r2SCAN run on Sr2MgPd3Ge4 (space group P-4m2) finished: unscreened plasma energy of free electrons = 4.80 eV, least unscreened plasma energy over polarisations = 3.47 eV, lowest plasmon = 12.99 eV, plasmonic quality −ε1/ε2 at 633 nm = 0.93, sunlight absorbed by an opaque piece = 35 %, daylight through a 10 nm film = 46 %